DFT results

## Ca4Tc5O20 (I41/a)
DFT-r2SCAN results
bulk modulus K: 49 GPa

## rhombohedral GaAlF6 (R-3, No. 148)
DFT-r2SCAN results
calculated density: 3.94 g/cc
E_hull (compound itself excluded from the hull): 4 meV atom⁻¹
E_coh: 4.84 eV/atom